First-principles data

According to DFT (PBEsol), YN (yttrium mononitride) in Fm-3m, #225 (lattice parameters set to ScN values) has a longitudinal wave speed c_L in a polycrystal of 9.450 km s⁻¹, a polycrystalline shear wave velocity of 5.022 km s⁻¹ and a θ_D^el of 747.1 K.